Calculated properties

* hexagonal Ba₃Ta₆Si₄O₂₆ [P6̄2m, #189], (0001) facet: DFT-r2SCAN ionization potential 5.56 eV
* orthorhombic CoGeTe [Pbca, #61], (001) facet, no spin: DFT-r2SCAN ionization potential 5.10 eV
* CaFe2O4-type BaDy₂O₄, (001) facet: DFT-r2SCAN (remark: 4f levels left out) ionization potential 4.86 eV
* LiCuCO3 [Ibca], (010) surface: DFT-r2SCAN ionization potential 4.62 eV
* monoclinic Sr₂InF₇ [P2₁/c, #14], (102) facet: DFT-r2SCAN ionization potential 8.56 eV
* pyrite-type PtP2 [Pa-3], (100) surface: r2SCAN+rVV10 ionization potential 5.63 eV
* cubic Sm₃Au₃Sb₄ [I4̄3d, #220], (110) facet: DFT-r2SCAN (remark: 4f levels left out) ionization potential 4.65 eV
* Cu2CdSnTe4 [I-42m], (001) surface: DFT-r2SCAN ionization potential 4.84 eV
* trigonal Ce₂(CN₂)N₂ [P3̄m1, #164], (011̄1) facet: DFT-r2SCAN ionization potential 4.75 eV
* Ba2YInTe5 [Cmc21], (010) surface: DFT-r2SCAN ionization potential 5.07 eV
* SrMgO2 [Pnma], (102) surface: DFT-r2SCAN ionization potential 3.62 eV
* SiCH4Br [Pbca], (100) surface: DFT-r2SCAN ionization potential 6.97 eV
* monoclinic Ga₂₄TiSi₅O₄₈ [P2/m, #10], (101) facet: DFT-r2SCAN ionization potential 8.13 eV
* Ag2HgSI2 [Cmc21], (310) surface: r2SCAN+rVV10 ionization potential 6.14 eV
* orthorhombic Ca₂PO₃N [Pnma, #62], (010) facet: r2SCAN+rVV10 ionization potential 5.46 eV
* monoclinic Cs₃SbI [C2/m, #12], (001) facet: r2SCAN+rVV10 ionization potential 2.18 eV
* Sm2As4O9 [P-1], (100) surface: DFT-r2SCAN (remark: 4f levels left out) ionization potential 5.90 eV
* orthorhombic ScAsS [Pnma, #62], (210) facet: DFT-r2SCAN ionization potential 5.34 eV
* calcite-type scandium orthoborate [R3̄c, #167], (101̄4) facet: DFT-r2SCAN ionization potential 7.10 eV
* trigonal SrIr₂O₆ [P3̄1m, #162], (101̄1) facet: DFT-r2SCAN ionization potential 5.30 eV
* defect chalcopyrite manganese selenogallate, (100) facet: DFT-r2SCAN ionization potential 5.93 eV
* tetragonal strontium molybdate(VI), (001) facet: r2SCAN+rVV10 ionization potential 7.38 eV
* tetragonal Ga₂BiP [I4̄2d, #122], (110) facet: r2SCAN+rVV10 ionization potential 4.76 eV
* LiScGeO4 [Pnma], (010) surface: DFT-r2SCAN ionization potential 6.87 eV